Computed values

Calculations on H at the bcc Mo Σ5 (210)[001] symmetric tilt GB (1 solute atom per 0.89 nm²) with DFT-PBEsol (remark: the same calculation in r2SCAN missed its lab check) yield an E_seg at the most stable segregation site, relative to an interstitial site in bulk Mo (negative if bound) of -0.93 eV.